TASK predicts that the •Si≡Si_2Ge defect in the near-interface region of nitrided SiO2 on Si-lattice-matched strained Si0.75Ge0.25(110) (at a depth of 0.7 Å in the Si0.75Ge0.25 from interface 1) (remark: one site in one model; one charge is only metastable; the same calculation in HSE06 failed its lab check on Si and SiC) has a +1/0 CTL relative to the Si0.75Ge0.25 VBM of -0.39 eV.
HISS predicts that an O vacancy with added 2 H near the interface of HfO2/SiO2 on Si0.75Ge0.25(001) strained to Si (0.1 Å into the amorphous SiO2 from interface 1, the upper (001) face of Si0.75Ge0.25 against SiO2) (remark: one site in one model; a metastable level in HSE06; the passivant doesn't stay bonded at the defect; its depth differs with its charge; the same calculation in HSE06 missed its lab check) has a +2/+1 CTL relative to the Si0.75Ge0.25 VBM of 0.03 eV.
TASK predicts that H_i near the pseudomorphic Si0.75Ge0.25/Si(001) interface (6.8 Å into the Si from interface 1, bonded to 2 Si at charge +1, bonded to 1 Si at charge -1) (remark: one site in one model; a metastable level in HSE06; the same calculation in HSE06 missed its lab check) has a +1/0 CTL relative to the Si0.75Ge0.25 VBM of 0.48 eV and a 0/-1 CTL relative to the Si0.75Ge0.25 VBM of 0.32 eV.